| compound | space group | system | method | remark | result |
|---|---|---|---|---|---|
| alpha-gallia | - | Ar at an interstitial site, μ_i = μ_i(pure element) for every species | hybrid DFT (HSE06) | a lower state may be missing; the guest may have taken a host atom's site; not checked against measurements | formation energy with Fermi level at valence band top (charge +4) 2.53 eV |
| 2H-molybdenum(IV) telluride | - | substitutional Er on the Mo site, μ_Er = 0 eV and μ_Mo = 0 eV, referenced to the elements | r²SCAN+rVV10 with HSE06 band edges | the guest's 4f shell is frozen; not checked against measurements | formation energy with Fermi level at valence band top (charge 0) -0.72 eV; formation energy with Fermi level at valence band top (charge -1) -0.25 eV; formation energy with Fermi level at valence band top (charge -2) 0.55 eV; formation energy with Fermi level at valence band top (charge -3) 1.62 eV; formation energy with Fermi level in mid gap -0.84 eV |
| luzonite AlAs4Ga3 | No. 215 | substitutional Cu on the Al site, ordered alloy, under the most favorable growth conditions for the defect, Δμ_Cu = 0 eV and Δμ_Al = -1.24 eV relative to the elemental phases | r²SCAN with HSE06 band edges | not checked against measurements | formation energy with Fermi level at valence band top (charge 0) 1.28 eV; formation energy with Fermi level at valence band top (charge -1) 1.56 eV; formation energy with Fermi level at valence band top (charge -2) 2.43 eV; formation energy with Fermi level in mid gap 0.72 eV |
| Al7N8Sc | No. 8 | substitutional Gd on the Sc site, ordered alloy, under the most favorable growth conditions for the defect, Δμ_Gd = -2.62 eV and Δμ_Sc = -3.33 eV relative to the elemental phases | r²SCAN with HSE06 band edges + a polaron self-interaction correction | the host itself is unstable; the chemical potentials are unsure; the guest's 4f shell is frozen; not checked against measurements | formation energy with Fermi level at valence band top (charge +1) 0.39 eV |
| HfZrO4 (hafnium zirconate) | No. 65 | substitutional Ce on the Zr site, optimal growth conditions for doping, Ce at -8.97 eV and Zr at -9.04 eV on a chemical-potential scale where the pure elements are 0 | r²SCAN with HSE06 band edges | the host itself is unstable; the chemical potentials are unsure; not checked against measurements | formation energy with Fermi level at valence band top (charge 0) 0.81 eV; formation energy with Fermi level at valence band top (charge -1) 4.40 eV; formation energy with Fermi level in mid gap 0.81 eV |
| Pb2ZrTiO6 (lead zirconate titanate 50/50) | No. 160 | substitutional Gd on the Pb site, Wyckoff 3a site with 9 O neighbours, mean distance 2.77 Å, under the most favourable growth conditions, Δμ_Gd = -5.88 eV and Δμ_Pb = 0 eV relative to the elemental phases | r²SCAN with HSE06 band edges | the guest's 4f shell is frozen; not checked against measurements | formation energy with Fermi level at valence band top (charge +1) -1.62 eV; formation energy with Fermi level in mid gap 0.32 eV |
| CdTe (cadmium(II) telluride) | - | substitutional As on the Cd site, optimal growth conditions for doping, As at 0 eV and Cd at -1.02 eV on a chemical-potential scale where the pure elements are 0 | r²SCAN+rVV10 with HSE06 band edges | not checked against measurements | formation energy with Fermi level at valence band top (charge +1) 0.42 eV; formation energy with Fermi level at valence band top (charge -1) 3.11 eV; formation energy with Fermi level in mid gap 1.21 eV |
| hexagonal cadmium(II) sulfide | - | substitutional Pt on the Cd site, optimal growth conditions for doping, Pt at -0.74 eV and Cd at -1.28 eV on a chemical-potential scale where the pure elements are 0 | r²SCAN+rVV10 with HSE06 band edges | an unsure finite-size correction; not checked against measurements | formation energy with Fermi level at valence band top (charge +3) 1.95 eV |
| cubic lanthanum(III) oxide | - | substitutional Pt on the La site, 24d Wyckoff site, 6 O neighbors at an average of 2.45 Å, most favourable growth conditions, Δμ_Pt = -0.49 eV and Δμ_La = -7.53 eV relative to the elemental phases | r²SCAN with HSE06 band edges | not checked against measurements | formation energy with Fermi level at valence band top (charge -2) 7.61 eV; formation energy with Fermi level at valence band top (charge -3) 10.40 eV; formation energy with Fermi level in mid gap 2.09 eV |
| Zn2SnO4 (dizinc stannate) | No. 91 | Ar at an interstitial site, at the chemical-potential limit giving the lowest formation energy, Δμ(Ar) = 0 eV (elemental reference) | r²SCAN with HSE06 band edges | a lower state may be missing; the guest may have taken a host atom's site; not checked against measurements | formation energy with Fermi level at valence band top (charge +2) 2.65 eV |
| zeta-niobia | - | W at an interstitial site, μ_i = μ_i(pure element) for every species | hybrid DFT (HSE06) | a lower state may be missing; the guest may have taken a host atom's site; a hybrid suits this metal reservoir poorly; not checked against measurements | formation energy with Fermi level at valence band top (charge +5) -14.67 eV; formation energy with Fermi level at valence band top (charge +4) -11.84 eV |
| WO3 (tungstic oxide) | No. 14 | substitutional Sr on the W site, optimal growth conditions for doping, Sr at -6.95 eV and W at -5.96 eV on a chemical-potential scale where the pure elements are 0 | r²SCAN with HSE06 band edges | not converged with the cell's size; not checked against measurements | formation energy with Fermi level at valence band top (charge -2) 10.46 eV; formation energy with Fermi level at valence band top (charge -3) 12.97 eV; formation energy with Fermi level at valence band top (charge -4) 14.38 eV; formation energy with Fermi level in mid gap 7.31 eV |